[DFT-r2SCAN] TaMoGaB2 (Pmmn, no. 59): heat of formation = -0.55 eV atom⁻¹
[HSE06+D3] Zn9O8(OH)F (P1): heat of formation = -1.55 eV atom⁻¹
[DFT-PBEsol] La5Si2HI (I4/mcm, no. 140): heat of formation = -0.69 eV atom⁻¹
[DFT-r2SCAN] NaPt4CdSi2 (I4/mmm, no. 139): heat of formation = -0.25 eV atom⁻¹
[r2SCANh] Mg8Nb7O24(PO4) (P1, no. 1): heat of formation = -2.94 eV atom⁻¹
[DFT-r2SCAN] Zr5Sn4O15 (P-1): heat of formation = -2.86 eV atom⁻¹
[r2SCAN+rVV10] Ca2Mg2Zn4As2Te3Se2 (R3m, no. 160): heat of formation = -0.95 eV atom⁻¹
[DFT-r2SCAN] Lu2ZnSe4 (Pnma, no. 62): heat of formation = -1.72 eV atom⁻¹
[DFT-HSE06] LuPaO4 (I41/amd, no. 141): heat of formation = -3.85 eV atom⁻¹
[DFT-r2SCAN] Zr4Mn5Ni3 (Amm2, no. 38): heat of formation = -0.24 eV atom⁻¹
[DFT-r2SCAN] MnGa4Al (I4/mcm, no. 140): heat of formation = -0.04 eV atom⁻¹
[DFT-r2SCAN] Li3V(SO4)3 (P-1, no. 2): heat of formation = -1.90 eV atom⁻¹
[DFT-HSE06] Cs11TlBi4O12 (R3, no. 146): heat of formation = -1.25 eV atom⁻¹
[DFT-r2SCAN] Ni3PdAu2 (C2/m): heat of formation = 0.11 eV atom⁻¹
[DFT-r2SCAN] K4Mo14N21 (R3, no. 146): heat of formation = -0.48 eV atom⁻¹
[DFT-r2SCAN] Cs3Pd6Se8 (Amm2, no. 38): heat of formation = -0.73 eV atom⁻¹
[DFT-r2SCAN] cubic dicalcium germanide: heat of formation = -0.72 eV atom⁻¹
[DFT-r2SCAN] ZrSn3O8 (Cmmm, no. 65): heat of formation = -2.30 eV atom⁻¹
[DFT-r2SCAN] Lu3Bi13O24 (R3, no. 146): heat of formation = -1.75 eV atom⁻¹
[DFT-r2SCAN] BiPtSe (P213, no. 198): heat of formation = -0.39 eV atom⁻¹
[DFT-r2SCAN] Li8Hf7N12 (C2/m): heat of formation = -1.54 eV atom⁻¹
[DFT (LDA)] ScRh3Ge2 (Imma, no. 74): heat of formation = -0.73 eV atom⁻¹
[r2SCAN+rVV10] CsAgPt3Se4 (P6/mmm, no. 191): heat of formation = -0.45 eV atom⁻¹
[DFT-r2SCAN] Bi2Ge2O7 (I-42d, no. 122): heat of formation = -1.54 eV atom⁻¹